Computed values

Calculations on one H2 molecule on free-standing graphene with a divacancy whose 4 rim atoms are replaced by O (permeation TS) with r²SCAN+rVV10 yield a pore expansion (mean in-plane displacement of the nearest atoms away from the guest) of 0.09 Å, a maximum displacement of the membrane atoms of 0.40 Å, an energy cost of deforming the sheet of 0.47 eV and a total spin moment Ms of 0.00 μ_B.